Computed values

monoclinic ZrO₂, gallium-for-zirconium substitution (Ga_Zr), net charge -1 e | hybrid DFT (HSE06) | 4th shortest Ga–O interatomic distance 2.06 angstrom | spring constant along the line from gallium to the 4th closest oxygen atom 0.2 eV/Å² | 5th shortest Ga–O interatomic distance 2.12 angstrom | spring constant along the line from gallium to the 5th closest oxygen atom -0.5 eV/Å² | 6th shortest Ga–O interatomic distance 2.24 angstrom | spring constant along the line from gallium to the 6th closest oxygen atom -2.6 eV/Å²
alpha-quartz SiO₂, pair made of a carbon-for-silicon substitution and a fluorine-for-oxygen substitution (C_Si–F_O), charge +1, C1 symmetry, local vibrational mode: the 2nd highest of 4 | PBEsol at r²SCAN's lattice (remark: its lab check passed, but had no case like this) | wave number within the harmonic approximation 1492 cm^-1
TiAl (No. 123) | r²SCAN+rVV10 on rescaled r²SCAN geometries (remark: run without spin, though r2SCAN would give the crystal moments) | ΔHf -0.45 eV/atom; vs observed: TiAl (γ, P4/mmm): formation enthalpy = -75.32 kJ/mol (300 K)
3C-SiC, nitrogen interstitial (Nᵢ), 3C polytype, charge +2, C2v symmetry | RPBE at r²SCAN's lattice | bond length r(N–C) in the defect centre 1.284 angstrom
fluorinated monoclinic HfO2(-111), with 18.3 F per nm², top Hf atom (originally bonded to already come out onto the surface, 6.3 Å from its site, and has 6 F) carrying 3 NMe2 (the surface has 3 F fewer), in a rebuilt form of the surface, 1.31 nm² cell | r²SCAN+rVV10 (remark: the surface has many rebuilt forms, and lower ones may exist; the surface is metastable, as it has a lower form) | Bader atomic charge of Hf 2.51 e | total Bader charge on the ligands -1.63 e | outward displacement Δz of the hafnium atom 0.10 angstrom | length of the shortest bond between Hf and a surface atom 2.27 angstrom | number of remaining Hf–surface bonds 3
tetragonal rutile SnO₂, oxygen monovacancy (V_O), charge +1, spin 1/2, about C2v symmetry, nucleus: O with 3 Sn at 2.05 to 2.12 Å, 2.05 Å from the atom with the most spin | hybrid DFT (HSE06) | p-orbital spin population in the atom's PAW sphere 0.049 electrons
gas-phase dissociative electron attachment e⁻ + tBuOH → (CH3)2COH⁻ + CH3, parent molecule: tert-butanol | r²SCAN-D4//ωB97X-D3(BJ) (remark: not checked against measurements) | thermodynamic threshold (T = 0 K) 3.38 eV
Si-substituted Pca2₁ HfO₂, 3.12% of cation sites, stress-free, single Hf₃₁SiO₆₄ special quasirandom structure, collective polarization reversal through the nonpolar tetragonal intermediate | DFT (r2SCAN) (remark: not checked against measurements) | total energy change on polarization reversal with the dopant configuration frozen 0.2 meV per formula unit | spontaneous polarisation along c, taken as half the switched charge 46.4 μC/cm2
O interstitial in low-density amorphous InGaZnO₄ (5.53 g/cm³), mean over sites, EF = E_CBM, vs. ½O₂ | HISS (remark: a learned potential made the glass; not checked against measurements, and a related check on crystals missed) | E_form, charge state 0 0.89 eV | E_form, charge state -2 -2.06 eV
the aqueous cleavage of the Si-Ge bond of Si(GeH3)F2-GeH3 (a cluster model of SiGe) by OH⁻, 3 further explicit waters, etchant at 1 mol/L, an alternative to the lowest path found, associative path | PBE0-D3(BJ)/SMD//B3LYP-D4 (remark: this method missed its lab check; rough, as a constrained structure stands in for a saddle; ωB97M-V's barriers for Ge and SiGe are far above those from measured etch rates) | Gibbs free energy barrier at 25 °C (largest rise from the reactants or any preceding minimum) 45.2 kJ/mol
a-In-Zn-O (cation ratio In:Zn = 1:3), In atom (bonded to 5 O; 4.00 Å from the defect) at an O vacancy holding one H (charge +1; as H on metal; the missing O was bonded to 1 In and 3 Zn; nearest metals Zn at 1.9 Å, Zn at 2.0 Å, In at 2.3 Å, Zn at 2.4 Å and Zn at 3.1 Å) | DFT (r2SCAN) (remark: not checked against measurements; a learned potential made the glass; without the cell's charged background, about 0.2 eV higher per unit of positive charge; with the core hole its sign may differ) | ΔEB(In 1s, initial state) with respect to the pristine-film In average 0.04 eV | In 1s BE shift (initial state only, same atom, defective minus pristine) 0.10 eV
gas-phase reaction InH2(NHtBu) → InH2 + NHtBu | CCSD(T)//PBE0-D3(BJ) (remark: not checked against measurements) | bond dissociation enthalpy, ΔH_298 303.7 kJ/mol
conversion of surface-bound Al(CH₃)₂ and MoO₂Cl₂ into surface-bound Al(CH₃)₂Cl and MoO₂Cl on Mo(110) | r²SCAN+rVV10//rev-vdW-DF2 (remark: this method puts whole depositions too far uphill) | ΔE of reaction with adsorbates at infinite separation -0.01 eV
dissociation of Zn(acac)* into Zn* and acac* on Ru(0001), acac: acetylacetonate | rev-vdW-DF2 (remark: the saddle has no imaginary mode on a rigid slab) | d(Zn–O) at the transition state for the bond being cleaved 2.32 angstrom | transition-state net Bader charge of the adsorbate -0.74 e | ZPVE correction to the forward barrier height 0.03 eV
OH-terminated amorphous HfO₂ (6.7 OH nm⁻²), Si atom (bonded to 4 Cl, and to 2 O of the surface) of intact adsorbed SiCl4, surface concentration Γ = 0.84 nm⁻² | r²SCAN+rVV10 (remark: one small patch, and a learned potential made the glass; at best metastable, as a reacted form is lower) | smallest bonded Si–Cl distance 2.14 angstrom | d_max(Si–Cl) 2.32 angstrom | shortest Si–O bond length to the surface 1.78 angstrom | longest Si–O(surf) bond length 1.81 angstrom | height relative to the topmost heavy atom of the surface before adsorption 0.1 angstrom
gas-phase reaction SiH2Me2 + H2O → SiH2Me(OH) + CH4 | CCSD(T)//PBE0-D3(BJ) | molar enthalpy of reaction, Δ_rH_m, at 298 K -95.3 kJ/mol
uncovered Pt(111) substrate, one impact of a neutral 4 eV Xe atom, approach at 45° from perpendicular, extrapolated incoming path passing two first-layer Pt atoms at 1.61 and 1.20 Å, target temperature 0 K, depth increasing inward from the highest host atom | r²SCAN molecular dynamics (remark: one trajectory, not a mean) | distance between the projectile and the closest atom at time 136.8 fs 2.40 angstrom | distance between the projectile and the closest atom at time 172.8 fs 2.70 angstrom | distance between the projectile and the closest atom at time 244.8 fs 3.03 angstrom | distance between the projectile and the closest atom at time 316.8 fs 3.47 angstrom | distance between the projectile and the closest atom at time 388.8 fs 4.17 angstrom | distance between the projectile and the closest atom at time 460.8 fs 4.73 angstrom
Si(100)-(2×1), with one OH and one H on each dimer, and every OH on the same side of the row, N atom (in a molecule with no bond to the surface; bonded to 2 C and Si; accepting an H bond from O) of intact adsorbed SiMe3(NMe2), coverage 0.85 per nm² | r²SCAN ΔSCF on r²SCAN+rVV10 geometries (remark: its lab check passed, but had no case like this) | N 1s binding energy (referenced to the vacuum level of the adsorbate-free surface, calibrated to one measured line) 403.59 eV
isolated neutral Ar–Te diatomic system, lowest electronic state found, unrestricted calculation | scalar-relativistic r²SCAN | ⟨S**2⟩ at r = 1.2 Å 0.00 | ⟨S**2⟩ at r = 1.3 Å 0.00 | ⟨S**2⟩ at r = 1.4 Å 0.00 | ⟨S**2⟩ at r = 1.5 Å 0.00 | ⟨S**2⟩ at r = 1.6 Å 0.00 | ⟨S**2⟩ at r = 1.8 Å 0.00
aqueous reaction HF + H8OSi4 (SMILES O[SiH]1[SiH2][SiH2][SiH2]1) → SiHF(OH)(SiH2SiH2SiH3), 1 mol dm⁻³ in pure water, undissociated forms, no explicit solvent | r²SCAN-D4/SMD//B3LYP-D4 (remark: checked against only a few measurements; the continuum hydrates HF too weakly) | ΔG at 25 °C -157.0 kJ/mol
ML MoSe₂/ML Ga₂Se₃ vdW heterostructure (Ga₂Se₃ in the polar α-In₂Se₃ phase), 2×2 MoSe₂ on the octahedral side of a √3×√3 polar layer strained to match, 30° twist, P away from MoSe₂ | r²SCAN+rVV10 (remark: not checked against measurements) | valence band discontinuity (Ev of MoSe₂ minus Ev of the polar layer) 0.847 eV | MoSe₂ VB edge position relative to E_vac below the polar layer -4.360 eV | energy of the MoSe₂ conduction band minimum minus that of the polar layer 0.964 eV | conduction band edge Ec of MoSe₂ with respect to the vacuum level beneath the polar layer -2.770 eV
a-InGaZnO (In:Ga:Zn = 1:3:6), Zn atom (bonded to 4 O; 3.77 Å from the defect) at an O vacancy holding one H (charge +1; as H on metal; the missing O was bonded to 1 In, 1 Ga and 2 Zn; nearest metals Ga at 1.9 Å, Zn at 2.0 Å, Zn at 2.4 Å, In at 2.8 Å and Zn at 3.6 Å) | DFT (r2SCAN) (remark: not checked against measurements; a learned potential made the glass; without the cell's charged background, about 0.2 eV higher per unit of positive charge; with the core hole its sign may differ) | ΔEB(Zn 1s, initial state) with respect to the pristine-film Zn average -0.04 eV | Zn 1s BE shift (initial state only, same atom, defective minus pristine) 0.05 eV
a-InGaZnO (In:Ga:Zn = 3:1:2), H atom (of a hydroxyl; nearest O at 0.988 and 1.72 Å; its O has In at 2.11 Å (which has 5 O), In at 2.14 Å (6 O)) at interstitial H (charge +1; as a hydroxyl; nearest metals In at 2.4 Å, In at 2.6 Å, In at 2.8 Å, In at 2.9 Å and In at 3.4 Å) | LAK on r²SCAN geometries (remark: such values missed their lab check, which had only other elements; a learned potential made the glass) | ²H quadrupole coupling constant C_Q 0.222 MHz | electric field gradient asymmetry parameter 0.09
MoSi2 (I4/mmm), Zn on Si's site | RPBE on r²SCAN geometries (remark: not checked against measurements; may not be converged with the cell's size) | heat of solution of zinc (references: bulk Zn and bulk Si) 0.94 eV
orthorhombic YF₃, silver-for-yttrium substitution (Ag_Y) | hybrid DFT (HSE06) (remark: this charge state isn't settled) | closest silver–fluorine distance, charge state -4 2.41 angstrom | silver displacement from the lattice site in the -4 charge state 0.98 angstrom
gas-phase reaction Co(EtCp)2 → Co(EtCp)(CH3) + cyclo[C(CH2)CHCHCHCH] | ωB97M(2)//PBE0-D3(BJ) (remark: not checked against measurements; far from the other functionals; a ground state's spin is unsure) | 298 K enthalpy of reaction 396.9 kJ/mol
ordered Ga₀.₁₂₅Al₀.₈₇₅N (No. 8), iron interstitial (Feᵢ), ordered alloy, chemical potentials referenced to the elemental phases | hybrid DFT (HSE06) (remark: a lower state may be missing; a hybrid suits this metal reservoir poorly; not checked against measurements) | defect formation energy at mid-gap 5.13 eV | equilibrium charge state for a mid-gap Fermi level 1 e | defect formation energy at the valence band maximum (q = +3) 0.32 eV | defect formation energy at the valence band maximum (q = +2) 0.56 eV | defect formation energy at the valence band maximum (q = +1) 2.51 eV | defect formation energy at the valence band maximum (q = 0) 6.50 eV
wurtzite BeO (P63mc), C on Be's site, charge +2, no free-carrier scattering, 1e20 defects/cm³ | HSE06 (partly with r²SCAN force constants) + T-matrix and Boltzmann transport (remark: the same calculation in r2SCAN missed its lab check on dopants that give free carriers; the defect's scattering is probably a little low) | lattice thermal conductivity perpendicular to the c axis at 300 K 191 W/(m K) | lattice thermal conductivity along the c axis at 300 K 183 W/(m K)
amorphous Ga-Zn oxide (Ga:Zn = 1:2), O atom (bonded to 2 Ga and 1 Zn; 2.60 Å from the defect) at interstitial H (charge -1; as H on metal; nearest metals Zn at 1.7 Å, Zn at 1.7 Å, Zn at 2.6 Å, Ga at 2.6 Å and Zn at 3.4 Å) | DFT (r2SCAN) (remark: not checked against measurements; a learned potential made the glass; usually not the lowest form at this charge; without the cell's charged background, about 0.2 eV higher per unit of positive charge; with the core hole its sign may differ) | ΔEB(O 1s, initial state) with respect to the pristine-film O average 0.27 eV | O 1s BE shift (initial state only, same atom, defective minus pristine) -0.24 eV
bare TiN(100) surface, tricarbonyl(2,3-dimethylbutadiene)ruthenium adsorbed on a full inhibitor layer of acetylacetone (enol) (bound by Hacac → C5H7O2* + ½ H2; 3.4 per nm²), surface cell area 1.78 nm², p = 10 Pa | transition-state theory on r²SCAN+rVV10 (remark: not checked against measurements; its electronic state is in doubt; with estimated vibrations) | log10 of the fractional coverage of physisorbed or chemisorbed intact molecules in equilibrium with the gas at 250 °C, not counting reactions -10.5
C-type Y₂O₃, native oxygen interstitial (Oᵢ), charge -1, spin 1/2, about C1 symmetry, nucleus: Y with 7 O at 2.26 to 2.38 Å, 2.26 Å from the atom with the most spin, mean of 2 alike | DD-PBE0 on HSE06 geometries (remark: this charge is never the stable one; the isotropic part lacks core polarization) | ⁸⁹Y Fermi contact coupling a_iso 7.51 MHz | anisotropic ⁸⁹Y hyperfine parameter b (A∥ = a + 2b) -0.62 MHz
gas-phase abstraction reaction of MoF₆ with CH₃ to give MoF₅ and CH₃F | transition-state theory with Eckart tunneling on ωB97M-V//ωB97X-D3(BJ) (remark: not checked against measurements) | log10 of the bimolecular rate constant in cm³/(molecule·s) at 100 °C (high-pressure limit) -14.5 | log10 of the bimolecular rate constant in cm³/(molecule·s) at 200 °C (high-pressure limit) -13.9 | log10 of the bimolecular rate constant in cm³/(molecule·s) at 300 °C (high-pressure limit) -13.4 | log10 of the bimolecular rate constant in cm³/(molecule·s) at 400 °C (high-pressure limit) -13.1